Calculated properties

Task: estimate the HSE06 on r2SCAN geometries result for an O atom (bonded to 3 In and 1 Ga at 1.97 to 2.31 Å) in a-InGaZnO₄ model prepared by cooling at 3 K/ps (quenched sample no. 2, free of defects) (remark: such values missed their lab check; a learned potential made the glass).
Answer: NQCC C_Q for ¹⁷O -2.37 MHz

Q: What does DFT-r2SCAN give for an O atom (neighbours Ga at 1.94 Å (which has 5 O), In at 2.07 Å (5 O), In at 2.09 Å (5 O); 2.44 Å from the defect) at interstitial H (charge -1; as H on metal; nearest metals In at 1.8 Å, In at 2.3 Å, In at 2.4 Å, Zn at 2.7 Å and In at 3.4 Å) in amorphous In-Ga-Zn oxide (In:Ga:Zn = 5:1:3) (remark: such values missed their lab check; a learned potential made the glass; usually not the lowest form at this charge; includes a lasting rearrangement of the glass)?
A: The NQCC C_Q for ¹⁷O is 4.45 MHz and the quadrupolar asymmetry parameter ηQ is 0.10.

Q: What does DFT-r2SCAN give for an O atom (neighbours Ga at 1.85 Å (which has 4 O), In at 2.04 Å (4 O), In at 2.14 Å (6 O); H at 2.26 Å; 2.26 Å from the defect) at interstitial H (charge -1; as H on metal; nearest metals Ga at 1.5 Å, In at 1.9 Å, In at 3.1 Å, Ga at 3.2 Å and Ga at 3.2 Å) in amorphous InGaO_x (In/Ga = 1/1) (remark: such values missed their lab check; a learned potential made the glass; usually not the lowest form at this charge)?
A: The NQCC C_Q for ¹⁷O is 3.43 MHz and the quadrupolar asymmetry parameter ηQ is 0.85.

Task: estimate the LAK on r2SCAN geometries result for an O atom (bonded to 2 In, 1 Ga and 1 Zn; to 1 In, 1 Ga and 1 Zn without the defect; 2.58 Å from the defect) at an O vacancy holding one H (charge -1; as H on metal; the missing O was bonded to 1 In and 2 Ga; nearest metals Ga at 1.9 Å, In at 2.0 Å, Ga at 2.7 Å, Zn at 3.1 Å and Zn at 3.3 Å) in amorphous In-Ga-Zn oxide (In:Ga:Zn = 2:1:1) (remark: such values missed their lab check; a learned potential made the glass; it may ionize in a larger cell; metals trap two of the electrons, and in HSE06 such forms are almost never as stable as charge +1).
Answer: NQCC C_Q for ¹⁷O 2.26 MHz

Q: What does HSE06 on r2SCAN geometries give for an O atom (bonded to 4 In; 3.49 Å from the defect) at interstitial H (charge +1; as a hydroxyl; nearest metals Ga at 2.4 Å, In at 2.5 Å, Ga at 2.5 Å, In at 2.5 Å and In at 2.6 Å) in amorphous In-Ga oxide (In:Ga = 3:1) (remark: such values missed their lab check; a learned potential made the glass; the structure isn't a minimum in HSE06)?
A: The NQCC C_Q for ¹⁷O is 1.84 MHz.